Computed values

crystal	symmetry	case	method	remark	result
tantalum heminitride (Ta2N)	No. 162	chromium diffusion by exchange with a vacancy, substitutional on the Ta site, paired with a Ta vacancy, chemical potentials limited by the elemental phases or spontaneous vacancy formation, competing compounds neglected	optB86b-vdW on r²SCAN geometries	the same calculation in r2SCAN missed its lab check; diffusion in real samples may be far faster	activation energy of diffusion with equilibrium vacancies, Ta-rich 5.28 eV; activation energy of diffusion with equilibrium vacancies, N-rich 3.74 eV
gold (Au)	No. 225	antimony diffusion by exchange with a vacancy, substitutional on the Au site, paired with V_Au	PBEsol on r²SCAN geometries	the same calculation in r2SCAN missed its lab check on differences between solutes	activation energy of diffusion with equilibrium vacancies 1.19 eV; activation energy of diffusion at a fixed vacancy concentration 0.53 eV
Ru2Al3	No. 139	yttrium diffusion by exchange with a vacancy, substitutional on the Al site, paired with an Al vacancy, chemical potentials limited by the elemental phases or spontaneous vacancy formation, competing compounds neglected	PBEsol on r²SCAN geometries	the same calculation in r2SCAN missed its lab check; an upper bound; diffusion in real samples may be far faster	activation energy of diffusion with equilibrium vacancies, Ru-rich 3.29 eV; activation energy of diffusion with equilibrium vacancies, Al-rich 4.40 eV
TiC	Fm-3m	Rh migration by the vacancy mechanism, on Ti's site, paired with a vacancy of Ti, rich limits set by the pure elements or spontaneous vacancies, ignoring other compounds	RPBE on r²SCAN geometries	the same calculation in r2SCAN missed its lab check; an upper bound; a lower path may be missing; diffusion in real samples may be far faster	activation energy of diffusion with equilibrium vacancies, Ti-rich 8.40 eV; activation energy of diffusion with equilibrium vacancies, C-rich 7.90 eV